We ran r²SCAN+U on CuAlSiO4 in R3 and found that its shear modulus is 40 GPa and its Young's modulus is 109 GPa.
When Mn4Ti3Ge2O18 in C2/m is calculated with r²SCAN+U, the shear modulus is 84 GPa and the Young's modulus is 218 GPa.
We ran r²SCAN on BaAu2SiS4 in I222 and found that its shear modulus is 12 GPa and its Young's modulus is 32 GPa.
When BeLiSb in No. 216 is calculated with r²SCAN, the shear modulus is 55 GPa and the Young's modulus is 125 GPa.